{"formula": "ordered Hf0.25Zr0.5Ti0.25Se2", "sg": "P2/m, #10", "xc": "LDA", "density of states within about 0.4 eV of the Fermi level [states/eV per atom]": 0.228}